DFT results

Calculations on the etch step H2O2(g) → OH (on its neighbour Si) + OH (on the site's own Si), with the surface's Si-Si (the named bond) parted, which frees SiF3(OH) (the first reaction of H2O2 near the Si-Si back bond of (*Si)SiF3; once the site has reacted with 2 HF) on Si(111), with one H on each top Si atom (1.15 nm² cell) with HSE06-D3(BJ)//r2SCAN+rVV10 (remark: not checked against measurements) yield an energy of adsorption before the reaction step (negative if bound) of -0.24 eV and a reaction energy relative to the separated reactants of -5.48 eV.